First-principles data

Compound  Space group  Case  Functional  Result
CsDyCdSe3  Cmcm  300 K  r2SCAN+rVV10  median velocity of phonons carrying heat along the worst-conducting direction 0.80 km s⁻¹; median relaxation time τ of the heat carriers in the most thermally resistive direction 13 ps
tantalum trisulphide  C2/m  600 K  r2SCAN+rVV10  median group velocity vg of the heat carriers in the direction of maximum thermal conductivity 2.2 km s⁻¹; median lifetime of phonons carrying heat along the best-conducting direction 7.1 ps
MnPtSe4  C2/m  600 K  r2SCAN+rVV10  median group velocity vg of the heat carriers in the direction of maximum thermal conductivity 1.9 km s⁻¹; median lifetime of phonons carrying heat along the best-conducting direction 9.8 ps
BaDyCuTe3  Cmcm  600 K  r2SCAN+rVV10  median group velocity vg of the heat carriers in the direction of maximum thermal conductivity 1.4 km s⁻¹; median lifetime of phonons carrying heat along the best-conducting direction 5.3 ps
MnCrF5  C2/c  300 K  r2SCAN+U  median velocity of phonons carrying heat along the worst-conducting direction 1.8 km s⁻¹; median relaxation time τ of the heat carriers in the most thermally resistive direction 0.80 ps
yttrium cyanamide  C2/m  300 K  r²SCAN  median group velocity vg of the heat carriers in the direction of maximum thermal conductivity 3.4 km s⁻¹; median lifetime of phonons carrying heat along the best-conducting direction 8.3 ps
LiBC  P63/mmc  at 600 K  r²SCAN  median velocity of phonons carrying heat along the worst-conducting direction 5.2 km s⁻¹; median relaxation time τ of the heat carriers in the most thermally resistive direction 3.5 ps
cupric tungstate  P-1  300 K  r²SCAN  median group velocity vg of the heat carriers in the direction of maximum thermal conductivity 2.4 km s⁻¹; median lifetime of phonons carrying heat along the best-conducting direction 14 ps